Calculated properties

## delafossite CuLaO2, +2.4% biaxial strain in the (0001) plane
HSE06 results
calculated minimum direct band gap: 3.847 eV
total energy per atom referenced to zero strain: 11.26 meV atom⁻¹

## hexagonal CuCaP [P6_3/mmc, no. 194]
PET-OMat-S (machine-learned potential) results
ΔEf: -0.88 eV atom⁻¹

## rhombohedral Cu4SrAs2 [R-3m, no. 166]
PBEsol results
ΔEf: -0.36 eV atom⁻¹

## cubic SnK2H6 [Fm-3m, no. 225]
HSE06 results
calculated energy gap: 2.23 eV

## Sc6ZnGeN8 [P-42m]
HSE06 results
calculated minimum direct band gap: 3.111 eV

## Al2BP2As [P3m1]
LDA results
hole effective mass (harmonic mean over directions): 0.289 m_e
shear modulus (VRH average): 56.39 GPa
VRH-averaged elastic modulus E: 141.9 GPa
C11: 173.4 GPa
C12: 52.78 GPa

## Li3PO4 [I-42m]
PBEsol results
lowest zone-center optical phonon frequency (negative if imaginary): 240.2 cm^-1

## monoclinic SnPb3SeS3 [Cm, no. 8]
WC results
remark: doubtful: it includes the strain energy of another functional's geometry
alloy formation enthalpy from the C2/m parent compounds Pb3SnS4 and Pb3SnSe4: 6.117 meV atom⁻¹

## hexagonal Ti2MgB6 [P6/mmm, no. 191]
MS-B86bl results
ΔEf: -0.71 eV atom⁻¹

## rhombohedral GaZn3La4 [R-3m, no. 166]
HSE06 results
volume: 27.0 Å³ per atom

## monoclinic In2Ag2SeS3 [C2, no. 5], +0.5% biaxial strain in the (001) plane
HSE06 results
remark: without LO-TO splitting
highest optical phonon frequency at Γ: 321 cm^-1

## hexagonal H4NF
TPSSh results
calculated energy gap: 7.46 eV

## orthorhombic Sn2VTiO8 [Immm, no. 71]
mBEEF results
maximum atom-resolved spin moment: 1.072 μB

## monoclinic GaTaSeCl4 [C2, no. 5]
r²SCAN+rVV10 results
lowest zone-center optical phonon frequency (negative if imaginary): -26.69 cm^-1

## monoclinic MoInO4F [C2/m, no. 12], -3% uniaxial strain along [001]
DD-r²SCANH results
calculated energy gap: 7.38 eV

## monoclinic Sn4S2SeTe [C2/m, no. 12]
r2SCAN results
calculated energy gap: 0.00 eV